Relaxed structures from a DFT study of these cases:
- a 2-atom Zn cluster on bare TaC(100)
- a single Zn adatom on bare TaC(100)
- a 3-atom Zn cluster on bare TaC(100)
- a 4-atom Zn cluster on bare TaC(100)
- a 5-atom Zn cluster on bare TaC(100)
- a 6-atom Zn cluster on bare TaC(100)

They can include metastable forms and reference structures, such as a clean host or a free molecule. Learned potentials proposed many of the starting structures, and made any amorphous part.

A slab (C52Ta52Zn2), relaxed in PBEsol with the first 52 atoms held:
106
Lattice="11.3545 0 0 0 11.3545 0 0 0 25.2" pbc="T T F"
C 0 0 2
Ta 2.184 0.437 2
C 4.367 0.873 2
Ta 6.551 1.31 2
C 8.734 1.747 2
Ta 10.918 2.184 2
C 1.747 2.62 2
Ta 3.93 3.057 2
C 6.114 3.494 2
Ta 8.298 3.93 2
C 10.481 4.367 2
Ta 1.31 4.804 2
C 3.494 5.24 2
Ta 5.677 5.677 2
C 7.861 6.114 2
Ta 10.044 6.551 2
C 0.873 6.987 2
Ta 3.057 7.424 2
C 5.24 7.861 2
Ta 7.424 8.298 2
C 9.608 8.734 2
Ta 0.437 9.171 2
C 2.62 9.608 2
Ta 4.804 10.044 2
C 6.987 10.481 2
Ta 9.171 10.918 2
Ta 0 0 4.227
C 2.184 0.437 4.227
Ta 4.367 0.873 4.227
C 6.551 1.31 4.227
Ta 8.734 1.747 4.227
C 10.918 2.184 4.227
Ta 1.747 2.62 4.227
C 3.93 3.057 4.227
Ta 6.114 3.494 4.227
C 8.298 3.93 4.227
Ta 10.481 4.367 4.227
C 1.31 4.804 4.227
Ta 3.494 5.24 4.227
C 5.677 5.677 4.227
Ta 7.861 6.114 4.227
C 10.044 6.551 4.227
Ta 0.873 6.987 4.227
C 3.057 7.424 4.227
Ta 5.24 7.861 4.227
C 7.424 8.298 4.227
Ta 9.608 8.734 4.227
C 0.437 9.171 4.227
Ta 2.62 9.608 4.227
C 4.804 10.044 4.227
Ta 6.987 10.481 4.227
C 9.171 10.918 4.227
Ta 2.193 0.439 6.39
C 4.366 0.878 6.447
Ta 6.548 1.3 6.446
Ta 10.902 2.182 6.389
Ta 3.949 3.048 6.404
Ta 8.29 3.914 6.401
Ta 1.314 4.807 6.391
Ta 5.676 5.67 6.386
Ta 10.05 6.543 6.389
Ta 3.061 7.433 6.395
Ta 7.418 8.305 6.39
Ta 0.44 9.172 6.389
Ta 4.817 10.07 6.445
C 6.991 10.477 6.447
Ta 9.155 10.93 6.402
C 11.353 0.002 6.46
C 8.732 1.746 6.481
C 1.746 2.622 6.454
C 6.116 3.493 6.482
C 10.48 4.364 6.459
C 3.496 5.242 6.461
C 7.862 6.11 6.458
C 0.877 6.989 6.459
C 5.242 7.864 6.471
C 9.607 8.733 6.456
C 2.622 9.614 6.473
Ta 11.347 -0.001 8.524
Ta 4.308 0.916 8.549
Ta 1.725 2.628 8.516
Ta 10.477 4.373 8.525
Ta 3.491 5.234 8.527
Ta 7.867 6.114 8.521
Ta 0.879 6.986 8.524
Ta 5.249 7.843 8.537
Ta 9.626 8.721 8.518
Ta 2.604 9.614 8.543
Ta 7.048 10.437 8.547
C 6.529 1.289 8.616
Ta 8.753 1.752 8.586
Ta 6.112 3.515 8.576
C 2.166 0.446 8.688
C 10.915 2.186 8.703
C 3.917 3.067 8.709
C 8.304 3.936 8.682
C 1.312 4.809 8.696
C 5.681 5.677 8.708
C 10.047 6.547 8.696
C 3.057 7.425 8.7
C 7.437 8.283 8.69
C 0.439 9.172 8.703
C 9.181 10.903 8.704
C 4.789 10.021 8.752
Zn 6.749 1.433 10.67
Zn 5.289 10.808 10.687

A slab (C52Ta52Zn2), relaxed in RPBE with the first 52 atoms held:
106
Lattice="11.3545 0 0 0 11.3545 0 0 0 25.2" pbc="T T F"
C 0 0 2
Ta 2.184 0.437 2
C 4.367 0.873 2
Ta 6.551 1.31 2
C 8.734 1.747 2
Ta 10.918 2.184 2
C 1.747 2.62 2
Ta 3.93 3.057 2
C 6.114 3.494 2
Ta 8.298 3.93 2
C 10.481 4.367 2
Ta 1.31 4.804 2
C 3.494 5.24 2
Ta 5.677 5.677 2
C 7.861 6.114 2
Ta 10.044 6.551 2
C 0.873 6.987 2
Ta 3.057 7.424 2
C 5.24 7.861 2
Ta 7.424 8.298 2
C 9.608 8.734 2
Ta 0.437 9.171 2
C 2.62 9.608 2
Ta 4.804 10.044 2
C 6.987 10.481 2
Ta 9.171 10.918 2
Ta 0 0 4.227
C 2.184 0.437 4.227
Ta 4.367 0.873 4.227
C 6.551 1.31 4.227
Ta 8.734 1.747 4.227
C 10.918 2.184 4.227
Ta 1.747 2.62 4.227
C 3.93 3.057 4.227
Ta 6.114 3.494 4.227
C 8.298 3.93 4.227
Ta 10.481 4.367 4.227
C 1.31 4.804 4.227
Ta 3.494 5.24 4.227
C 5.677 5.677 4.227
Ta 7.861 6.114 4.227
C 10.044 6.551 4.227
Ta 0.873 6.987 4.227
C 3.057 7.424 4.227
Ta 5.24 7.861 4.227
C 7.424 8.298 4.227
Ta 9.608 8.734 4.227
C 0.437 9.171 4.227
Ta 2.62 9.608 4.227
C 4.804 10.044 4.227
Ta 6.987 10.481 4.227
C 9.171 10.918 4.227
Ta 2.179 0.437 6.437
Ta 3.936 3.057 6.437
Ta 1.309 4.802 6.439
Ta 5.679 5.676 6.439
Ta 10.044 6.545 6.437
Ta 3.057 7.424 6.439
Ta 7.425 8.302 6.437
Ta 0.435 9.172 6.44
Ta 4.805 10.046 6.44
C 0 0 6.503
C 4.368 0.874 6.503
Ta 6.567 1.312 6.458
C 8.734 1.747 6.496
Ta 10.902 2.181 6.457
C 1.746 2.619 6.503
C 6.115 3.493 6.505
Ta 8.3 3.914 6.46
C 10.481 4.366 6.503
C 3.494 5.239 6.503
C 7.862 6.113 6.504
C 0.873 6.987 6.503
C 5.242 7.861 6.503
C 9.607 8.735 6.503
C 2.62 9.608 6.503
C 6.988 10.482 6.503
Ta 9.169 10.934 6.456
Ta 4.366 0.874 8.604
Ta 1.748 2.619 8.604
Ta 6.108 3.497 8.61
Ta 10.486 4.372 8.607
Ta 3.491 5.24 8.605
Ta 7.862 6.114 8.604
Ta 0.874 6.99 8.605
Ta 5.241 7.857 8.605
Ta 9.607 8.733 8.604
Ta 2.623 9.607 8.605
Ta 6.985 10.475 8.607
Ta 0.005 11.351 8.608
Ta 8.735 1.745 8.663
C 2.184 0.436 8.796
C 6.538 1.306 8.796
C 10.93 2.184 8.794
C 3.93 3.057 8.796
C 8.297 3.943 8.8
C 1.312 4.804 8.797
C 5.677 5.679 8.796
C 10.046 6.551 8.796
C 3.057 7.424 8.796
C 7.424 8.297 8.797
C 0.438 9.169 8.796
C 4.802 10.043 8.796
C 9.173 10.906 8.794
Zn 8.524 1.944 11.487
Zn 7.792 3.116 14.024

A slab (C52Ta52Zn2), relaxed in PBEsol with the first 52 atoms held:
106
Lattice="11.3545 0 0 0 11.3545 0 0 0 25.2" pbc="T T F"
C 0 0 2
Ta 2.184 0.437 2
C 4.367 0.873 2
Ta 6.551 1.31 2
C 8.734 1.747 2
Ta 10.918 2.184 2
C 1.747 2.62 2
Ta 3.93 3.057 2
C 6.114 3.494 2
Ta 8.298 3.93 2
C 10.481 4.367 2
Ta 1.31 4.804 2
C 3.494 5.24 2
Ta 5.677 5.677 2
C 7.861 6.114 2
Ta 10.044 6.551 2
C 0.873 6.987 2
Ta 3.057 7.424 2
C 5.24 7.861 2
Ta 7.424 8.298 2
C 9.608 8.734 2
Ta 0.437 9.171 2
C 2.62 9.608 2
Ta 4.804 10.044 2
C 6.987 10.481 2
Ta 9.171 10.918 2
Ta 0 0 4.227
C 2.184 0.437 4.227
Ta 4.367 0.873 4.227
C 6.551 1.31 4.227
Ta 8.734 1.747 4.227
C 10.918 2.184 4.227
Ta 1.747 2.62 4.227
C 3.93 3.057 4.227
Ta 6.114 3.494 4.227
C 8.298 3.93 4.227
Ta 10.481 4.367 4.227
C 1.31 4.804 4.227
Ta 3.494 5.24 4.227
C 5.677 5.677 4.227
Ta 7.861 6.114 4.227
C 10.044 6.551 4.227
Ta 0.873 6.987 4.227
C 3.057 7.424 4.227
Ta 5.24 7.861 4.227
C 7.424 8.298 4.227
Ta 9.608 8.734 4.227
C 0.437 9.171 4.227
Ta 2.62 9.608 4.227
C 4.804 10.044 4.227
Ta 6.987 10.481 4.227
C 9.171 10.918 4.227
Ta 2.179 0.437 6.393
Ta 6.574 1.314 6.413
C 8.734 1.746 6.439
Ta 10.895 2.18 6.412
Ta 3.936 3.056 6.394
Ta 8.301 3.907 6.416
Ta 1.31 4.803 6.396
Ta 5.679 5.678 6.396
Ta 10.043 6.546 6.394
Ta 3.057 7.424 6.396
Ta 7.425 8.302 6.393
Ta 0.436 9.17 6.396
Ta 4.803 10.045 6.396
Ta 9.168 10.94 6.41
C 11.353 0 6.46
C 4.369 0.874 6.459
C 1.745 2.619 6.459
C 6.115 3.494 6.462
C 10.482 4.366 6.461
C 3.494 5.239 6.459
C 7.862 6.112 6.46
C 0.872 6.987 6.459
C 5.242 7.861 6.459
C 9.607 8.736 6.459
C 2.62 9.609 6.459
C 6.987 10.482 6.46
Ta 4.369 0.875 8.524
Ta 1.745 2.619 8.524
Ta 6.107 3.498 8.529
Ta 10.486 4.372 8.528
Ta 3.491 5.24 8.524
Ta 7.862 6.112 8.525
Ta 0.873 6.99 8.524
Ta 5.241 7.858 8.524
Ta 9.606 8.736 8.523
Ta 2.623 9.608 8.524
Ta 6.984 10.476 8.527
Ta 0.005 11.351 8.527
Ta 8.735 1.744 8.578
C 2.184 0.435 8.698
C 6.537 1.306 8.699
C 10.932 2.184 8.697
C 3.93 3.058 8.699
C 8.295 3.946 8.701
C 1.312 4.804 8.699
C 5.676 5.679 8.699
C 10.046 6.551 8.699
C 3.057 7.424 8.699
C 7.423 8.297 8.699
C 0.437 9.17 8.699
C 4.803 10.043 8.699
C 9.173 10.906 8.697
Zn 8.561 2.028 11.252
Zn 8.214 2.545 13.816

A slab (C52Ta52Zn3), relaxed in r2SCAN+rVV10 with the first 52 atoms held:
107
Lattice="11.3545 0 0 0 11.3545 0 0 0 25.2" pbc="T T F"
C 0 0 2
Ta 2.184 0.437 2
C 4.367 0.873 2
Ta 6.551 1.31 2
C 8.734 1.747 2
Ta 10.918 2.184 2
C 1.747 2.62 2
Ta 3.93 3.057 2
C 6.114 3.494 2
Ta 8.298 3.93 2
C 10.481 4.367 2
Ta 1.31 4.804 2
C 3.494 5.24 2
Ta 5.677 5.677 2
C 7.861 6.114 2
Ta 10.044 6.551 2
C 0.873 6.987 2
Ta 3.057 7.424 2
C 5.24 7.861 2
Ta 7.424 8.298 2
C 9.608 8.734 2
Ta 0.437 9.171 2
C 2.62 9.608 2
Ta 4.804 10.044 2
C 6.987 10.481 2
Ta 9.171 10.918 2
Ta 0 0 4.227
C 2.184 0.437 4.227
Ta 4.367 0.873 4.227
C 6.551 1.31 4.227
Ta 8.734 1.747 4.227
C 10.918 2.184 4.227
Ta 1.747 2.62 4.227
C 3.93 3.057 4.227
Ta 6.114 3.494 4.227
C 8.298 3.93 4.227
Ta 10.481 4.367 4.227
C 1.31 4.804 4.227
Ta 3.494 5.24 4.227
C 5.677 5.677 4.227
Ta 7.861 6.114 4.227
C 10.044 6.551 4.227
Ta 0.873 6.987 4.227
C 3.057 7.424 4.227
Ta 5.24 7.861 4.227
C 7.424 8.298 4.227
Ta 9.608 8.734 4.227
C 0.437 9.171 4.227
Ta 2.62 9.608 4.227
C 4.804 10.044 4.227
Ta 6.987 10.481 4.227
C 9.171 10.918 4.227
Ta 6.546 1.314 6.394
Ta 10.922 2.183 6.396
Ta 3.928 3.04 6.397
Ta 8.3 3.947 6.397
Ta 1.306 4.804 6.396
Ta 5.682 5.673 6.394
Ta 3.037 7.434 6.416
Ta 7.437 8.295 6.395
Ta 4.792 10.047 6.395
Ta 9.192 10.907 6.416
C 11.353 0.002 6.463
Ta 2.165 0.405 6.477
C 4.364 0.866 6.495
C 8.735 1.754 6.47
C 1.746 2.613 6.496
C 6.114 3.494 6.474
C 10.483 4.373 6.497
C 3.494 5.233 6.47
C 7.864 6.121 6.495
Ta 10.064 6.581 6.476
C 0.876 6.985 6.462
C 5.242 7.86 6.469
C 9.607 8.74 6.464
Ta 0.438 9.171 6.478
C 2.622 9.601 6.464
C 6.987 10.482 6.469
Ta 8.709 1.754 8.539
Ta 6.114 3.494 8.545
Ta 3.519 5.233 8.539
Ta 5.256 7.852 8.538
Ta 6.973 10.49 8.538
Ta 11.287 0.042 8.582
Ta 4.386 0.874 8.572
Ta 1.745 2.641 8.571
Ta 10.483 4.346 8.572
Ta 7.842 6.114 8.572
Ta 0.941 6.945 8.582
Ta 9.551 8.784 8.584
C 0.437 9.171 8.641
Ta 2.678 9.558 8.585
C 6.546 1.314 8.728
C 10.904 2.196 8.723
C 3.933 3.052 8.721
C 8.296 3.935 8.721
C 1.325 4.79 8.723
C 5.683 5.673 8.728
C 3.077 7.405 8.732
C 7.413 8.31 8.71
C 4.816 10.032 8.711
C 9.152 10.936 8.732
C 2.192 0.441 8.752
C 10.037 6.546 8.751
Zn 10.445 7.148 10.699
Zn 0.441 9.166 10.711
Zn 1.78 11.191 10.7

A slab (C52Ta52Zn3), relaxed in RPBE with the first 52 atoms held:
107
Lattice="11.3545 0 0 0 11.3545 0 0 0 25.2" pbc="T T F"
C 0 0 2
Ta 2.184 0.437 2
C 4.367 0.873 2
Ta 6.551 1.31 2
C 8.734 1.747 2
Ta 10.918 2.184 2
C 1.747 2.62 2
Ta 3.93 3.057 2
C 6.114 3.494 2
Ta 8.298 3.93 2
C 10.481 4.367 2
Ta 1.31 4.804 2
C 3.494 5.24 2
Ta 5.677 5.677 2
C 7.861 6.114 2
Ta 10.044 6.551 2
C 0.873 6.987 2
Ta 3.057 7.424 2
C 5.24 7.861 2
Ta 7.424 8.298 2
C 9.608 8.734 2
Ta 0.437 9.171 2
C 2.62 9.608 2
Ta 4.804 10.044 2
C 6.987 10.481 2
Ta 9.171 10.918 2
Ta 0 0 4.227
C 2.184 0.437 4.227
Ta 4.367 0.873 4.227
C 6.551 1.31 4.227
Ta 8.734 1.747 4.227
C 10.918 2.184 4.227
Ta 1.747 2.62 4.227
C 3.93 3.057 4.227
Ta 6.114 3.494 4.227
C 8.298 3.93 4.227
Ta 10.481 4.367 4.227
C 1.31 4.804 4.227
Ta 3.494 5.24 4.227
C 5.677 5.677 4.227
Ta 7.861 6.114 4.227
C 10.044 6.551 4.227
Ta 0.873 6.987 4.227
C 3.057 7.424 4.227
Ta 5.24 7.861 4.227
C 7.424 8.298 4.227
Ta 9.608 8.734 4.227
C 0.437 9.171 4.227
Ta 2.62 9.608 4.227
C 4.804 10.044 4.227
Ta 6.987 10.481 4.227
C 9.171 10.918 4.227
Ta 6.546 1.313 6.429
Ta 10.922 2.183 6.43
Ta 3.927 3.042 6.431
Ta 8.301 3.945 6.431
Ta 1.306 4.804 6.43
Ta 5.683 5.675 6.429
Ta 3.041 7.431 6.447
Ta 7.437 8.294 6.429
Ta 4.792 10.047 6.429
Ta 9.188 10.91 6.448
C 11.352 0.002 6.495
Ta 2.169 0.413 6.497
C 4.364 0.868 6.522
C 8.734 1.752 6.497
C 1.745 2.615 6.524
C 6.114 3.494 6.501
C 10.483 4.372 6.524
C 3.494 5.234 6.497
C 7.864 6.12 6.522
Ta 10.059 6.574 6.496
C 0.877 6.985 6.495
C 5.242 7.861 6.497
C 9.607 8.74 6.496
Ta 0.437 9.171 6.503
C 2.622 9.601 6.495
C 6.987 10.481 6.497
Ta 11.3 0.034 8.636
Ta 4.382 0.872 8.63
Ta 8.713 1.754 8.594
Ta 1.744 2.636 8.629
Ta 6.114 3.494 8.601
Ta 10.484 4.351 8.629
Ta 3.515 5.233 8.594
Ta 7.846 6.115 8.63
Ta 0.928 6.954 8.636
Ta 5.253 7.853 8.593
Ta 9.562 8.774 8.637
Ta 2.666 9.568 8.637
Ta 6.976 10.489 8.593
C 0.437 9.171 8.728
C 2.189 0.438 8.825
C 6.547 1.314 8.799
C 10.905 2.195 8.794
C 3.933 3.053 8.79
C 8.296 3.934 8.79
C 1.323 4.792 8.794
C 5.681 5.673 8.799
C 10.039 6.549 8.825
C 3.074 7.407 8.8
C 7.413 8.309 8.781
C 4.815 10.033 8.781
C 9.154 10.934 8.8
Zn 10.408 7.087 10.884
Zn 0.435 9.17 10.872
Zn 1.819 11.253 10.885

A slab (C52Ta52Zn3), relaxed in PBEsol with the first 52 atoms held:
107
Lattice="11.3545 0 0 0 11.3545 0 0 0 25.2" pbc="T T F"
C 0 0 2
Ta 2.184 0.437 2
C 4.367 0.873 2
Ta 6.551 1.31 2
C 8.734 1.747 2
Ta 10.918 2.184 2
C 1.747 2.62 2
Ta 3.93 3.057 2
C 6.114 3.494 2
Ta 8.298 3.93 2
C 10.481 4.367 2
Ta 1.31 4.804 2
C 3.494 5.24 2
Ta 5.677 5.677 2
C 7.861 6.114 2
Ta 10.044 6.551 2
C 0.873 6.987 2
Ta 3.057 7.424 2
C 5.24 7.861 2
Ta 7.424 8.298 2
C 9.608 8.734 2
Ta 0.437 9.171 2
C 2.62 9.608 2
Ta 4.804 10.044 2
C 6.987 10.481 2
Ta 9.171 10.918 2
Ta 0 0 4.227
C 2.184 0.437 4.227
Ta 4.367 0.873 4.227
C 6.551 1.31 4.227
Ta 8.734 1.747 4.227
C 10.918 2.184 4.227
Ta 1.747 2.62 4.227
C 3.93 3.057 4.227
Ta 6.114 3.494 4.227
C 8.298 3.93 4.227
Ta 10.481 4.367 4.227
C 1.31 4.804 4.227
Ta 3.494 5.24 4.227
C 5.677 5.677 4.227
Ta 7.861 6.114 4.227
C 10.044 6.551 4.227
Ta 0.873 6.987 4.227
C 3.057 7.424 4.227
Ta 5.24 7.861 4.227
C 7.424 8.298 4.227
Ta 9.608 8.734 4.227
C 0.437 9.171 4.227
Ta 2.62 9.608 4.227
C 4.804 10.044 4.227
Ta 6.987 10.481 4.227
C 9.171 10.918 4.227
C 11.349 0.002 6.449
Ta 6.543 1.313 6.388
Ta 10.92 2.182 6.389
Ta 3.927 3.042 6.391
Ta 8.3 3.946 6.391
Ta 1.307 4.806 6.389
Ta 5.684 5.674 6.388
C 0.877 6.986 6.449
Ta 3.041 7.433 6.404
Ta 7.435 8.296 6.388
C 9.605 8.741 6.45
C 2.621 9.602 6.45
Ta 4.791 10.047 6.388
Ta 9.185 10.91 6.403
Ta 2.165 0.412 6.454
C 4.362 0.866 6.475
C 8.732 1.754 6.454
C 1.743 2.616 6.476
C 6.114 3.494 6.457
C 10.484 4.372 6.476
C 3.495 5.235 6.454
C 7.864 6.122 6.476
Ta 10.061 6.577 6.454
C 5.242 7.86 6.454
Ta 0.436 9.171 6.456
C 6.984 10.482 6.454
Ta 4.385 0.873 8.547
Ta 8.71 1.755 8.517
Ta 1.743 2.64 8.546
Ta 6.113 3.494 8.522
Ta 10.483 4.348 8.546
Ta 3.517 5.233 8.517
Ta 7.842 6.115 8.547
Ta 5.254 7.852 8.517
Ta 6.973 10.49 8.517
Ta 11.287 0.04 8.555
Ta 0.939 6.948 8.555
Ta 9.552 8.784 8.556
C 0.436 9.171 8.622
Ta 2.675 9.559 8.556
C 2.19 0.44 8.725
C 6.545 1.315 8.705
C 10.904 2.196 8.7
C 3.932 3.052 8.699
C 8.295 3.936 8.699
C 1.323 4.792 8.7
C 5.682 5.673 8.705
C 10.037 6.548 8.724
C 3.075 7.406 8.709
C 7.412 8.31 8.689
C 4.814 10.033 8.689
C 9.151 10.937 8.709
Zn 10.443 7.148 10.665
Zn 0.438 9.168 10.675
Zn 1.78 11.193 10.665

A slab (C52Ta52Zn4), relaxed in r2SCAN+rVV10 with the first 52 atoms held:
108
Lattice="11.3545 0 0 0 11.3545 0 0 0 25.2" pbc="T T F"
C 0 0 2
Ta 2.184 0.437 2
C 4.367 0.873 2
Ta 6.551 1.31 2
C 8.734 1.747 2
Ta 10.918 2.184 2
C 1.747 2.62 2
Ta 3.93 3.057 2
C 6.114 3.494 2
Ta 8.298 3.93 2
C 10.481 4.367 2
Ta 1.31 4.804 2
C 3.494 5.24 2
Ta 5.677 5.677 2
C 7.861 6.114 2
Ta 10.044 6.551 2
C 0.873 6.987 2
Ta 3.057 7.424 2
C 5.24 7.861 2
Ta 7.424 8.298 2
C 9.608 8.734 2
Ta 0.437 9.171 2
C 2.62 9.608 2
Ta 4.804 10.044 2
C 6.987 10.481 2
Ta 9.171 10.918 2
Ta 0 0 4.227
C 2.184 0.437 4.227
Ta 4.367 0.873 4.227
C 6.551 1.31 4.227
Ta 8.734 1.747 4.227
C 10.918 2.184 4.227
Ta 1.747 2.62 4.227
C 3.93 3.057 4.227
Ta 6.114 3.494 4.227
C 8.298 3.93 4.227
Ta 10.481 4.367 4.227
C 1.31 4.804 4.227
Ta 3.494 5.24 4.227
C 5.677 5.677 4.227
Ta 7.861 6.114 4.227
C 10.044 6.551 4.227
Ta 0.873 6.987 4.227
C 3.057 7.424 4.227
Ta 5.24 7.861 4.227
C 7.424 8.298 4.227
Ta 9.608 8.734 4.227
C 0.437 9.171 4.227
Ta 2.62 9.608 4.227
C 4.804 10.044 4.227
Ta 6.987 10.481 4.227
C 9.171 10.918 4.227
Ta 2.204 0.439 6.405
Ta 6.538 1.295 6.443
Ta 10.91 2.183 6.396
Ta 3.94 3.042 6.418
Ta 8.292 3.92 6.406
Ta 1.31 4.807 6.395
Ta 5.678 5.672 6.396
Ta 10.047 6.547 6.396
Ta 3.059 7.432 6.402
Ta 7.417 8.315 6.407
Ta 0.44 9.172 6.394
C 6.985 10.482 6.447
Ta 9.142 10.919 6.429
C 11.353 0.001 6.474
C 4.368 0.874 6.465
C 8.734 1.744 6.485
C 1.745 2.62 6.469
C 6.113 3.494 6.484
C 10.48 4.365 6.471
C 3.495 5.24 6.471
C 7.859 6.115 6.472
C 0.876 6.99 6.47
C 5.239 7.864 6.489
C 9.608 8.732 6.472
C 2.625 9.613 6.488
Ta 4.827 10.072 6.458
Ta 11.351 0 8.54
Ta 1.735 2.624 8.536
Ta 10.479 4.371 8.539
Ta 3.488 5.234 8.539
Ta 7.865 6.118 8.539
Ta 0.878 6.983 8.538
Ta 9.62 8.725 8.539
Ta 4.351 0.904 8.605
C 6.566 1.319 8.636
Ta 8.739 1.761 8.578
Ta 6.119 3.512 8.582
Ta 5.242 7.833 8.565
Ta 2.601 9.604 8.563
Ta 7.017 10.469 8.594
C 2.172 0.444 8.709
C 10.921 2.188 8.712
C 3.91 3.072 8.703
C 8.303 3.933 8.715
C 1.307 4.807 8.708
C 5.676 5.679 8.727
C 10.045 6.549 8.709
C 3.051 7.421 8.71
C 7.435 8.282 8.696
C 0.439 9.169 8.718
C 4.792 10.031 8.701
C 9.195 10.908 8.735
Zn 5.104 10.39 10.721
Zn 5.774 1.686 10.929
Zn 7.722 0.101 11.078
Zn 5.885 11.249 12.876

A slab (C52Ta52Zn4), relaxed in r2SCAN+rVV10 with the first 52 atoms held:
108
Lattice="11.3545 0 0 0 11.3545 0 0 0 25.2" pbc="T T F"
C 0 0 2
Ta 2.184 0.437 2
C 4.367 0.873 2
Ta 6.551 1.31 2
C 8.734 1.747 2
Ta 10.918 2.184 2
C 1.747 2.62 2
Ta 3.93 3.057 2
C 6.114 3.494 2
Ta 8.298 3.93 2
C 10.481 4.367 2
Ta 1.31 4.804 2
C 3.494 5.24 2
Ta 5.677 5.677 2
C 7.861 6.114 2
Ta 10.044 6.551 2
C 0.873 6.987 2
Ta 3.057 7.424 2
C 5.24 7.861 2
Ta 7.424 8.298 2
C 9.608 8.734 2
Ta 0.437 9.171 2
C 2.62 9.608 2
Ta 4.804 10.044 2
C 6.987 10.481 2
Ta 9.171 10.918 2
Ta 0 0 4.227
C 2.184 0.437 4.227
Ta 4.367 0.873 4.227
C 6.551 1.31 4.227
Ta 8.734 1.747 4.227
C 10.918 2.184 4.227
Ta 1.747 2.62 4.227
C 3.93 3.057 4.227
Ta 6.114 3.494 4.227
C 8.298 3.93 4.227
Ta 10.481 4.367 4.227
C 1.31 4.804 4.227
Ta 3.494 5.24 4.227
C 5.677 5.677 4.227
Ta 7.861 6.114 4.227
C 10.044 6.551 4.227
Ta 0.873 6.987 4.227
C 3.057 7.424 4.227
Ta 5.24 7.861 4.227
C 7.424 8.298 4.227
Ta 9.608 8.734 4.227
C 0.437 9.171 4.227
Ta 2.62 9.608 4.227
C 4.804 10.044 4.227
Ta 6.987 10.481 4.227
C 9.171 10.918 4.227
Ta 2.194 0.436 6.402
Ta 10.906 2.178 6.406
Ta 3.937 3.045 6.407
Ta 8.297 3.92 6.402
Ta 1.31 4.803 6.398
Ta 5.678 5.688 6.402
Ta 10.039 6.562 6.406
Ta 3.069 7.43 6.407
Ta 0.425 9.172 6.402
C 6.987 10.481 6.391
C 0.003 0 6.499
C 4.369 0.874 6.487
Ta 6.555 1.301 6.451
C 8.735 1.744 6.487
C 1.746 2.619 6.475
C 6.114 3.498 6.5
C 10.48 4.369 6.476
C 3.495 5.239 6.475
C 7.861 6.111 6.499
C 0.875 6.989 6.475
C 5.24 7.863 6.488
Ta 7.418 8.307 6.451
C 9.605 8.734 6.487
C 2.616 9.608 6.5
Ta 4.813 10.05 6.451
Ta 9.162 10.913 6.451
Ta 1.744 2.625 8.547
Ta 10.485 4.37 8.547
Ta 3.489 5.237 8.547
Ta 0.876 6.983 8.547
Ta 6.987 10.481 8.471
Ta 0.017 0.008 8.578
Ta 4.349 0.883 8.626
Ta 8.743 1.764 8.624
Ta 6.106 3.511 8.578
Ta 7.869 6.097 8.578
Ta 5.231 7.843 8.626
Ta 9.625 8.725 8.622
Ta 2.603 9.6 8.578
C 2.178 0.442 8.732
C 6.552 1.32 8.659
C 10.923 2.189 8.725
C 3.925 3.063 8.725
C 8.303 3.935 8.732
C 1.31 4.804 8.719
C 5.672 5.673 8.732
C 10.05 6.545 8.725
C 3.051 7.418 8.725
C 7.425 8.288 8.66
C 0.441 9.165 8.731
C 4.794 10.044 8.658
C 9.181 10.917 8.661
Zn 6.622 0.907 10.719
Zn 7.314 8.707 10.718
Zn 5.197 10.141 10.716
Zn 8.748 10.836 10.719

A slab (C52Ta52Zn4), relaxed in r2SCAN+rVV10 with the first 52 atoms held:
108
Lattice="11.3545 0 0 0 11.3545 0 0 0 25.2" pbc="T T F"
C 0 0 2
Ta 2.184 0.437 2
C 4.367 0.873 2
Ta 6.551 1.31 2
C 8.734 1.747 2
Ta 10.918 2.184 2
C 1.747 2.62 2
Ta 3.93 3.057 2
C 6.114 3.494 2
Ta 8.298 3.93 2
C 10.481 4.367 2
Ta 1.31 4.804 2
C 3.494 5.24 2
Ta 5.677 5.677 2
C 7.861 6.114 2
Ta 10.044 6.551 2
C 0.873 6.987 2
Ta 3.057 7.424 2
C 5.24 7.861 2
Ta 7.424 8.298 2
C 9.608 8.734 2
Ta 0.437 9.171 2
C 2.62 9.608 2
Ta 4.804 10.044 2
C 6.987 10.481 2
Ta 9.171 10.918 2
Ta 0 0 4.227
C 2.184 0.437 4.227
Ta 4.367 0.873 4.227
C 6.551 1.31 4.227
Ta 8.734 1.747 4.227
C 10.918 2.184 4.227
Ta 1.747 2.62 4.227
C 3.93 3.057 4.227
Ta 6.114 3.494 4.227
C 8.298 3.93 4.227
Ta 10.481 4.367 4.227
C 1.31 4.804 4.227
Ta 3.494 5.24 4.227
C 5.677 5.677 4.227
Ta 7.861 6.114 4.227
C 10.044 6.551 4.227
Ta 0.873 6.987 4.227
C 3.057 7.424 4.227
Ta 5.24 7.861 4.227
C 7.424 8.298 4.227
Ta 9.608 8.734 4.227
C 0.437 9.171 4.227
Ta 2.62 9.608 4.227
C 4.804 10.044 4.227
Ta 6.987 10.481 4.227
C 9.171 10.918 4.227
Ta 2.18 0.437 6.393
Ta 10.903 2.171 6.414
Ta 3.943 3.057 6.408
Ta 8.292 3.91 6.412
Ta 1.314 4.807 6.398
Ta 5.681 5.672 6.395
Ta 10.042 6.556 6.394
Ta 3.058 7.422 6.4
Ta 7.425 8.327 6.421
Ta 0.428 9.178 6.404
Ta 4.829 10.059 6.426
C -0.001 0 6.493
C 4.369 0.877 6.487
Ta 6.576 1.296 6.469
C 8.734 1.744 6.478
C 1.746 2.62 6.474
C 6.117 3.494 6.493
C 10.481 4.367 6.472
C 3.498 5.239 6.474
C 7.861 6.115 6.475
C 0.872 6.991 6.471
C 5.242 7.863 6.478
C 9.606 8.737 6.49
C 2.623 9.61 6.478
C 6.989 10.486 6.458
Ta 9.145 10.932 6.471
Ta 1.737 2.629 8.543
Ta 10.485 4.38 8.542
Ta 3.488 5.239 8.547
Ta 7.862 6.114 8.545
Ta 0.88 6.99 8.542
Ta 5.241 7.851 8.549
Ta 2.632 9.601 8.548
Ta 4.337 0.878 8.571
Ta 8.758 1.782 8.621
Ta 6.103 3.514 8.594
Ta 9.617 8.709 8.575
Ta 6.97 10.463 8.641
Ta 0.03 11.349 8.587
C 2.181 0.439 8.735
C 6.531 1.308 8.659
C 10.929 2.198 8.718
C 3.924 3.065 8.712
C 8.31 3.946 8.715
C 1.315 4.805 8.721
C 5.677 5.679 8.731
C 10.048 6.55 8.727
C 3.054 7.426 8.723
C 7.424 8.276 8.711
C 0.443 9.164 8.713
C 4.782 10.037 8.717
C 9.176 10.899 8.661
Zn 6.806 1.557 10.743
Zn 9.207 11.171 10.721
Zn 6.775 10.412 11.411
Zn 8.055 0.669 12.721
